Computed values

LiTaPtCd in F-43m; PET-OMat-S (machine-learned potential); enthalpy of formation: -0.29 eV/atom
Rb2Cd2F4BrCl in I4mm, at 2 GPa; r2SCAN; lowest optical phonon frequency at Γ (imaginary shown as negative): 58.94 cm⁻¹; mean electronic dielectric constant ε∞: 2.655; n∞ (orientational average): 1.629; ne − no: 0.096
CaBa₂S₃ in P3̄m1; HSE06; calculated direct band gap: 3.449 eV
Sr3Sc2O5S in P4/mmm; PBEsol; elastic stiffness constant C33: 108.3 GPa; elastic stiffness constant C44: 9.41 GPa; isotropic Poisson ratio (VRH): 0.364